Task: estimate the Boltzmann equation in r2SCAN+rVV10 result for TlTeI3 [P21/c] (temperature: 300).
Answer: mean width of the phonons, as a share of their frequency, at 300 K by the Boltzmann equation in r2SCAN 10.87 %

Q: What does Boltzmann equation in r2SCAN+rVV10 give for MgHg4Se5 [I-4m2]?
A: The mean width of the phonons, as a share of their frequency, at 300 K by the Boltzmann equation in r2SCAN is 16.56 %.

Q: What does Boltzmann equation in r2SCAN+rVV10 give for wurtzite lithium chloride?
A: The mean width of the phonons, as a share of their frequency, at 300 K by the Boltzmann equation in r2SCAN is 2.27 %.

Task: estimate the Boltzmann equation in r2SCAN result for Pt2Se3 [C2/m] (temperature: 300).
Answer: mean width of the phonons, as a share of their frequency, at 300 K by the Boltzmann equation in r2SCAN 4.63 % and share of the lattice thermal conductivity that is tunnelling between modes at 300 K by the Boltzmann equation in r2SCAN 14.33 %

Task: estimate the Boltzmann equation in r2SCAN+rVV10 result for HgGaSbTe [R3m] (temperature: 300, grain: 1).
Answer: mean width of the phonons, as a share of their frequency, at 300 K by the Boltzmann equation in r2SCAN 4.49 % and share of the lattice thermal conductivity that is tunnelling between modes at 300 K by the Boltzmann equation in r2SCAN 4.11 %

Task: estimate the Boltzmann equation in r2SCAN+rVV10 result for Hg3BeS4 [I-42m].
Answer: mean width of the phonons, as a share of their frequency, at 300 K by the Boltzmann equation in r2SCAN 8.10 %

Task: estimate the Boltzmann equation in r2SCAN result for Zr3Ni3Sb4 [I-43d].
Answer: mean width of the phonons, as a share of their frequency, at 300 K by the Boltzmann equation in r2SCAN 0.75 %

Q: What does Boltzmann equation in r2SCAN give for ZrMoN2 [P63/mmc] (temperature: 300)?
A: The mean width of the phonons, as a share of their frequency, at 300 K by the Boltzmann equation in r2SCAN is 0.60 % and the share of the lattice thermal conductivity that is tunnelling between modes at 300 K by the Boltzmann equation in r2SCAN is 1.00 %.